{"compound": "gas-phase reaction TiCp(NMe2)3 + H2O → TiCp(NMe2)2(OH) + HNMe2", "method": "ωB97M-V//PBE0-D3(BJ)", "remark": "not checked against measurements", "heat of reaction at 298 K (ΔH, negative if exothermic) [kJ mol⁻¹]": -55.4, "ΔGr at 298 K and 1 bar [kJ mol⁻¹]": -63, "ΔGr at 500 K and 1 bar [kJ mol⁻¹]": -69, "ΔGr at 700 K and 1 bar [kJ mol⁻¹]": -75}
{"compound": "the gas-phase reaction W(OiPr)5 → W(OH)(OiPr)4 + propene", "method": "ωB97M(2)//PBE0-D3(BJ)", "remark": "not checked against measurements", "heat of reaction at 298 K (ΔH, negative if exothermic) [kJ mol⁻¹]": 72.7}
{"compound": "SiHF on tetragonal WSi2(112) with Si termination", "method": "rev-vdW-DF2", "remark": "this method missed its lab check; the surface itself rearranges", "formation energy E_f with respect to gaseous HF, SiH4 and H2 [eV]": -1.74}
{"compound": "amorphous InGaZnO4 cooled from the melt at 270 K/ps", "system": "Ga atom (bonded to 4 O; 3.54 Å from the defect) at an O vacancy holding one H (charge -1; as H on metal; the missing O was bonded to 2 In and 1 Ga; nearest metals Ga at 1.6 Å, In at 2.1 Å, In at 2.7 Å, Ga at 3.5 Å and Ga at 3.6 Å)", "method": "DFT (r2SCAN)", "remark": "not checked against measurements; a learned potential made the glass; it may ionize in a larger cell; metals trap two of the electrons, and in HSE06 such forms are almost never as stable as charge +1; without the cell's charged background, about 0.2 eV higher per unit of positive charge; with the core hole its sign may differ", "initial-state ΔBE(Ga 1s) vs. the Ga mean in the defect-free film [eV]": -0.04, "initial-state contribution to the Ga 1s binding energy shift, referenced to the same atom with no defect present [eV]": -0.31}
{"compound": "isolated Ru adatom on Cu(111) at an A step (square microfacet)", "method": "transition-state theory on PBEsol with r2SCAN+rVV10's prefactor", "remark": "the same calculation in r2SCAN+rVV10 missed its lab check on barriers; the adatom is metastable, as it's lower once it enters or rearranges the surface; the prefactor is assumed, and may be tenfold off; only a scale, as the barrier is under 3 kT", "interlayer mass-transport rate per path, exchange mechanism, downward, at 25 °C [s⁻¹]": 2.7e+11, "interlayer mass-transport rate per path, exchange mechanism, downward, at 100 °C [s⁻¹]": 3.8e+11, "interlayer mass-transport rate per path, exchange mechanism, downward, at 250 °C [s⁻¹]": 5.6e+11, "interlayer mass-transport rate per path, exchange mechanism, downward, at 400 °C [s⁻¹]": 6.9e+11}
{"compound": "CH3C(CH3)NH adsorbed on the Si-terminated (10-11) surface of hexagonal MoSi2", "method": "detailed balance with unit sticking on optB88-vdW//rev-vdW-DF2", "remark": "the same calculation in rev-vdW-DF2 missed its lab check on binding energies", "log10 k_des (s⁻¹) at 200 °C": -0.9, "log10 k_des (s⁻¹) at 300 °C": 2.6, "log10 k_des (s⁻¹) at 400 °C": 5.0}
{"compound": "dissociation step Mo(HF)NF3(ad) → MoNF3(ad) + HF(ad) on β-Mo2N(001) with mixed Mo/N termination", "method": "harmonic transition-state theory on RPBE//rev-vdW-DF2", "log₁₀ of the forward rate constant kf (s⁻¹) at 200 °C": 11.9, "log₁₀ of the forward rate constant kf (s⁻¹) at 300 °C": 12.2, "log₁₀ of the forward rate constant kf (s⁻¹) at 400 °C": 12.3}
{"compound": "gas-phase ion-pair formation e⁻ + TaCl(OEt) → TaCl⁻ + OEt⁺ (rearranged) + e⁻", "method": "ωB97M-V//ωB97X-D3(BJ)", "remark": "not checked against measurements; a ground state's spin is unsure; spin-contaminated", "thermochemical reaction threshold ΔE(0 K) [eV]": 10.51}
{"compound": "aqueous equilibrium [NbO(O2)2(H2O)2]⁻ + H2O2 ⇌ [Nb(O2)3(H2O)]⁻ + 2 H2O", "system": "ligand, in any protonation state: peroxide", "method": "ωB97M-V/C-PCM//B3LYP-D4 with no outer waters", "remark": "not checked against measurements, and ωB97M-V/SMD's mean absolute error on binding constants is 8.1 log units", "log10 equilibrium constant (25 °C)": 4.6}
{"compound": "one oxygen atom introduced into the amorphous Ti42Si8N50 structure", "system": "in one cell, at the highest saddle of the easiest endless path, with nearby atoms Ti 2.01, Si 2.02, Ti 2.03 Å away, without zero-point energy", "method": "RPBE on rescaled r2SCAN geometries", "remark": "not checked against measurements; for H in metallic glasses such barriers are mostly above the measured ones; a learned potential made the glass", "Ea per atom for permeation from triplet O2(g) [eV]": -2.11, "activation energy for diffusion [eV]": 1.76}
{"compound": "monoclinic Ga2O3", "system": "Ni_i, in the lowest-energy configuration along its migration path", "method": "DFT (r2SCAN)", "remark": "a rival form or path lies close; not checked against measurements", "V_rel (q = +2, EF = VBM) [Å^3]": 15.1, "trace of the relaxation volume tensor for q = +2, EF at the CBM [Å^3]": 29.5}
{"compound": "NiSi", "space_group": "Pnma", "system": "free-standing (001) nanofilm (thickness 0.84 nm), 12-atomic-layer slab, both surfaces Si-terminated, unrelaxed spacing of 0.59 Å to the subsurface Ni layer, ordered Cl adlayer (5.9 atoms/nm²) on the top surface, T = 300 K, transport along [100]", "method": "RPBE on rescaled r2SCAN geometries", "remark": "not checked against measurements", "ballistic electrical conductance per unit width with a rigid -0.2 eV shift of the Fermi level [G₀/nm]": 4.18, "ballistic electrical conductance per unit width with a rigid -0.1 eV shift of the Fermi level [G₀/nm]": 4.79, "ballistic electrical conductance per unit width with a rigid +0.1 eV shift of the Fermi level [G₀/nm]": 3.88, "ballistic electrical conductance per unit width with a rigid +0.2 eV shift of the Fermi level [G₀/nm]": 4.36}
{"compound": "clean Mo(110) surface", "system": "C atom (bonded to 4 C) of intact adsorbed tBuCOOH, areal coverage of 0.89 per square nanometer", "method": "RPBE ΔSCF on r2SCAN+rVV10 geometries", "remark": "its lab check passed, but had no case like this", "binding energy Eb of the carbon 1s level with respect to the Fermi energy after calibration to one experimental line [eV]": 285.45}
{"compound": "amorphous In-Ga-Zn-O (In:Ga:Zn = 1:1:4)", "system": "O atom (of a hydroxyl; neighbours Zn at 2.07 Å (which has 4 O), In at 2.22 Å (5 O); H at 0.998 Å; 1.0 Å from the defect) at interstitial H (charge +1; as a hydroxyl; nearest metals Zn at 2.5 Å, In at 2.6 Å, Ga at 2.7 Å, In at 2.8 Å and Zn at 2.9 Å)", "method": "DFT (r2SCAN)", "remark": "not checked against measurements; a learned potential made the glass; without the cell's charged background, about 0.2 eV higher per unit of positive charge; with the core hole its sign may differ", "initial-state ΔBE(O 1s) vs. the O mean in the defect-free film [eV]": -0.12, "initial-state contribution to the O 1s binding energy shift, referenced to the same atom with no defect present [eV]": 0.36}
{"compound": "amorphous Si2N2O with 1.7 NH2, 3.4 OH and 3.4 NH per nm²", "system": "reaction NH2* + H2O2 → OOH* + NH3 (surface group's replacement), A = 1.18 nm² per surface cell", "method": "transition-state theory on HSE06-D3(BJ)//r2SCAN+rVV10", "remark": "not checked against measurements; its edge-sharing tetrahedra may be unusually reactive; one patch of a glass that a learned potential made", "lg(r/s⁻¹) per free surface site, gas → TS, 1 Torr, 100 °C": -2.6, "lg(r/s⁻¹) per free surface site, gas → TS, 1 Torr, 200 °C": -2.1, "lg(r/s⁻¹) per free surface site, gas → TS, 1 Torr, 300 °C": -1.8, "lg(r/s⁻¹) per free surface site, gas → TS, 1 Torr, 400 °C": -1.5, "log10 of the surface reaction rate constant in s⁻¹, starting from the adsorbed state, at 100 °C": 0.0, "log10 of the surface reaction rate constant in s⁻¹, starting from the adsorbed state, at 200 °C": 2.4}
{"compound": "OH-terminated amorphous SiO2 (4.1 OH nm⁻²)", "system": "MoO2Cl2 adsorbed on a full inhibitor layer of acetic acid (bound by AcOH + OH* → C2H3O2* + H2O; 3.4 per nm²), A = 1.45 nm² per cell", "method": "transition-state theory on rev-vdW-DF2//r2SCAN+rVV10", "remark": "not checked against measurements; one patch of a glass that a learned potential made; the slab has a lower form; with estimated vibrations", "log10 of the molecular desorption rate constant in s⁻¹ at 250 °C": 12.1}
{"compound": "TiN(100) (clean surface)", "system": "surface Ti atom (bonded to 5 N, and to O of the adsorbate; 0.1 Å below the adsorbate-free surface's top heavy atom; one of 2 alike) beside intact adsorbed acetylacetone (enol), areal coverage of 0.86 per square nanometer", "method": "PBEsol ΔSCF on r2SCAN+rVV10 geometries", "remark": "its lab check passed, but had no case like this", "ΔEB(Ti 2p3/2) relative to the substrate line [eV]": 0.24}
{"compound": "acid hydrolysis of the Si–Si bond in the silicon cluster model SiH(SiH3)(OH)-SiH3 by H3O⁺ in aqueous solution", "system": "1 M etchant, 3 more waters treated explicitly, associative channel", "method": "ωB97M-V/C-PCM//B3LYP-D4", "remark": "this method missed its lab check; probably too high, as the hydronium must stay beside the bond", "G_rel of the reactant complex (RC) at 25 °C, with the infinitely separated reactants set to zero [kJ mol⁻¹]": 31.4, "activation free energy ΔG‡ from the isolated reactants to TS1 at 25 °C (H transfer with formation of the Si-O bond) [kJ mol⁻¹]": 58.3, "free energy of the second transition state (Si–Si bond breaking, 2 hydrogen transfers) with respect to the isolated reactants at 25 °C [kJ mol⁻¹]": 171.2, "relative free energy of the product complex (PC) at 25 °C, with the sum of the isolated reactants set to zero [kJ mol⁻¹]": -53.5}
{"compound": "reaction Al(N(CH3)2)3I* → Al(N(CH3)2)2I* + N(CH3)2* on Al-terminated γ-TiAl(110)", "method": "optB88-vdW//rev-vdW-DF2", "remark": "the same calculation in rev-vdW-DF2 missed its lab check", "barrier height from the adsorbed reactant to the transition state [eV]": 0.61}
{"compound": "bcc W(110)/C (12.3 atoms/nm²)/bcc W(110) interface", "system": "bottom-to-top order, close-packed directions parallel", "method": "PBEsol with spin–orbit coupling + Landauer transport", "remark": "the same calculation in r2SCAN missed its lab check on sharp joins of pure metals; an idealized interface", "resistance-area product [fΩ m²]": 1.45, "mean electron reflectance [%]": 51.9, "ballistic Landauer conductance per unit area [×10¹⁵ S/m²]": 0.3589}
{"compound": "C", "space_group": "Fd-3m", "system": "recoiling C atom, bonded to 4 C, 184-atom cell at 0 K, kicked about 3° off [-1-1-1], 69° from pointing at a bonded neighbour, on a line that passes 0.2 Å from the C atom 4.6 Å ahead, one trajectory after a recoil of 32.6 eV", "method": "r2SCAN molecular dynamics", "displacement of the primary knock-on atom from its lattice site at 25.31 fs [angstrom]": 2.68, "displacement of the primary knock-on atom from its lattice site at 36.91 fs [angstrom]": 2.76, "displacement of the primary knock-on atom from its lattice site at 53.29 fs [angstrom]": 2.26, "displacement of the primary knock-on atom from its lattice site at 80.24 fs [angstrom]": 2.10, "displacement of the primary knock-on atom from its lattice site at 120.02 fs [angstrom]": 2.24, "displacement of the primary knock-on atom from its lattice site at 181.35 fs [angstrom]": 2.27}
{"compound": "SiOCN glass (H atomic fraction 11%, model stoichiometry Si40O40N18C10H14)", "system": "one Ar atom, site of lowest insertion energy in one supercell, nearest atom of the unperturbed glass 2.91 Å from its center, tightest contact Ar–H 2.90 Å, thermal motion neglected", "method": "r2SCAN+rVV10", "remark": "the glass is a bond-switching model", "highest harmonic frequency of the guest (host atoms fixed) [cm^-1]": 50, "ω_harm of the guest (2nd highest mode, fixed host) [cm^-1]": 40}
{"compound": "SiCl3N(C(CH3)(NCH(CH3)2))(CH(CH3)2)* decomposition to SiCl3* and iPr-amd* on CoSi(100) with Co/Si termination", "system": "iPr-amd: N,N'-diisopropylacetamidinate", "method": "harmonic transition-state theory on r2SCAN+rVV10//rev-vdW-DF2", "remark": "the same calculation in rev-vdW-DF2 missed its lab check on barriers; only an estimate, as no saddle converged; the slab's lower magnetic state isn't used; further bonds break past the saddle", "log10 kb (s⁻¹ per site, unit coverages) at 300 °C": -12.8, "log10 of the reaction probability per gas-surface collision at 300 °C": -4.4}
{"compound": "gaseous CoF2Cl", "system": "name: chlorodifluorocobalt", "method": "r2SCAN-D4//ωB97X-D3(BJ)", "remark": "not checked against measurements", "vertical IE [eV]": 11.64, "vertical electron affinity [eV]": 3.09, "EA (adiabatic) [eV]": 3.39}
{"compound": "Pca2_1 Hf0.5Zr0.5O2:(Y,Ga) with 3.12% Y and 3.12% Ga on the cation sublattice and 1.56% charge-compensating V_O on the O sublattice", "system": "no applied stress, one SQS realization with cell contents Hf15Zr15YGaO63", "method": "DFT (PBEsol)", "remark": "not checked against measurements", "a lattice parameter [angstrom]": 5.237, "b-axis length [angstrom]": 5.041, "cell parameter c [angstrom]": 5.069}
{"compound": "Si solute at the (21-31) twin boundary in hexagonal close-packed Ru", "system": "Γ = 1/0.93 atoms/nm²", "method": "DFT (r2SCAN)", "remark": "only its sign was checked against measurements; the host has moments that may be an artifact", "solute-induced change in the work of separation per solute atom in the Rice-Wang model, solute staying where cleavage leaves it (negative = embrittling) [eV]": -0.14, "change in ideal work of separation per area, solute remaining where cleavage leaves it [J/m2]": -0.02}
{"compound": "Si0.5Ge0.5(100)-(2×1):Cl (one Cl per dimer atom)", "system": "etch step (*Ge)(*Si)GeCl2 + HCl(g) → (*Si)GeCl3 + *GeH (HCl breaking the Ge-Ge back bond; once the site has reacted with 1 Cl2), at the Ge that starts bonded to Cl at 2.18, Cl at 2.27, Si at 2.44 and Ge at 2.52 Å, whose 2.52 Å bond breaks, 1.22 nm² cell", "method": "HSE06-D3(BJ)//r2SCAN+rVV10 with a ωB97M-V cluster correction", "remark": "not checked against measurements; includes the strain of a crowded layer; one random arrangement of the alloy", "reactant adsorption energy (negative if bound) [eV]": -0.16, "energy of reaction (infinitely separated reactants to product) [eV]": -0.41}
{"compound": "hydroxylated (-111) surface of monoclinic ZrO2, with 4.5 bridging OH groups per nm²", "system": "reaction O-H* + MoCl5 → O-MoCl4* + HCl at a full inhibitor layer of aniline (bound by aniline + OH* → C6H6N* + H2O; 2.3 per nm²), cell footprint 1.33 nm², gas pressure set to 10 Pa", "method": "transition-state theory on HSE06-D3(BJ)//r2SCAN+rVV10", "remark": "not checked against measurements; from a constrained structure, not a true saddle; with estimated vibrations", "Arrhenius activation energy of the reaction from the adsorbed state at 400 °C [eV]": 1.33, "log10 k_fwd (k_fwd in s⁻¹, adsorbed reactant) at 400 °C": 3.1, "log10 kr (reverse reaction, kr in s⁻¹) at 400 °C": 10.1, "base-10 logarithm of the reactive sticking coefficient, 400 °C": 0.0}
{"compound": "Ti3B4", "space_group": "Immm", "system": "(110) surface orientation, in-plane transport direction orthogonal to [1-10], no grain boundaries, purely diffuse surface scattering", "method": "r2SCAN + a Boltzmann size-effect model", "remark": "not checked against measurements; its bulk resistivity comes from a calculation that missed its lab check", "line resistivity at 295 K (5 nm CD, aspect ratio 1) [μΩ-cm]": 67.0, "line resistivity at 295 K (10 nm CD, aspect ratio 1) [μΩ-cm]": 43.5, "line resistivity at 295 K (20 nm CD, aspect ratio 1) [μΩ-cm]": 31.2}
{"compound": "zinc-blende InP", "system": "Si_P, M_tot = 1 μ_B at q = 0, M_tot = 0 μ_B at q = -1", "method": "DFT (r2SCAN)", "remark": "depends on the cell's size; from an extrapolated curve; such barriers missed their lab check, and real ones can be far lower", "classical hole capture barrier at charge -1 from the configuration coordinate diagram [eV]": 0.02}
{"compound": "reaction TaH* + H* → Ta* + H2* on N-terminated ε-TaN(10-11)", "method": "harmonic transition-state theory on optB88-vdW//rev-vdW-DF2", "remark": "the same calculation in rev-vdW-DF2 missed its lab check on barriers; probably too high; no saddle, and the path may rise further; a reactant or product has no intact minimum", "log10(kf/s⁻¹) at 200 °C, per site at unit coverages": -5.1, "log10(kf/s⁻¹) at 300 °C, per site at unit coverages": -1.2, "log10(kf/s⁻¹) at 400 °C, per site at unit coverages": 1.5}
{"compound": "the aqueous cleavage of the Si-O bond of SiF3-OSi(OH)3 (a cluster model of SiO2) by H3PO4", "system": "3 further explicit waters, etchant at 1 mol/L, associative path", "method": "LC-ωPBE-D3(BJ)/SMD//B3LYP-D4", "remark": "this method missed its lab check", "G_rel of the reactant complex (RC) at 25 °C, with the infinitely separated reactants set to zero [kJ mol⁻¹]": 19.9, "activation free energy ΔG‡ from the isolated reactants to TS1 at 25 °C (H transfer with formation of the Si-O bond) [kJ mol⁻¹]": 20.2, "ΔG of the first intermediate (adduct) vs. separated reactants at 25 °C [kJ mol⁻¹]": 4.4, "ΔG_TS2 relative to the free reactants (Si-O bond forming, T = 25 °C) [kJ mol⁻¹]": 30.7, "second-intermediate free energy referenced to the free reactants (adduct, 25 °C) [kJ mol⁻¹]": 13.7, "Int3 adduct free energy vs. free reactants (25 °C) [kJ mol⁻¹]": 15.6}